DFT results

According to PBEsol, LuAsS2 (Cm) has a bulk modulus of 36 GPa.
According to PET-MAD-S 1.6 (machine-learned potential), rutile-type ZrO2 (P42/mnm) (+1% biaxial strain in the (001) plane) has an average lattice thermal conductivity at 300 K of 16.19 W/m·K, a κ_lat ⊥ c at 300 K of 13.85 W/m·K, a c-axis lattice thermal conductivity at 300 K of 20.87 W/m·K and an average lattice thermal conductivity of the isotopically pure crystal at 300 K of 16.42 W/m·K. Experimentally, unstrained ZrO2 (cubic, Fm-3m) has a thermal conductivity of 2 W/(m K) (ceramic). Experimentally, unstrained ZrO2 (fluorite, Fm-3m) has a thermal conductivity of 2.1 W/(m K).
According to HSE06, ScTiNbAu (P4mm) has a theoretical band gap E_g of 0.0 eV.
According to PBEsol, CrTiSi3C5 (P3m1) has an arithmetic mean of the Voigt and Reuss shear moduli of 86.72 GPa, a Young's modulus E in the Hill approximation of 227.6 GPa, an elastic constant C11 of 376.4 GPa, an elastic constant C12 of 125.7 GPa, an elastic constant C13 of 109.1 GPa and an elastic constant C33 of 374.5 GPa.